DFT results

We ran HSE06 on near-interfacial V_O defect with one H atom added, a-Hf₀.₅Zr₀.₅O₂ on a-SiO₂ (0.3 Å into the a-Hf₀.₅Zr₀.₅O₂ from interface 1) (remark: one site in one model; a lower structure may be missing; the passivant doesn't stay bonded at the defect; includes a wider rearrangement of the stack; not checked against measurements) and found that its binding energy (positive if bound) relative to interstitial H 4.0 Å into the amorphous SiO2 (Fermi level at the VBM of amorphous Hf0.5Zr0.5O2) is 0.63 eV.